We ran HISS on a Si dangling bond (backed by two Si and one O) with P in place of the Si near the interface of SiO2 on Si0.75Ge0.25(001) strained to Si (depth in Si0.75Ge0.25 = 0.8 Å, relative to interface 2) (remark: one site in one model; not checked against measurements) and found that its passivation reaction energy (negative if exothermic) exchanging atoms with black P and Si (Fermi level at mid-gap of Si0.75Ge0.25) is -0.20 eV.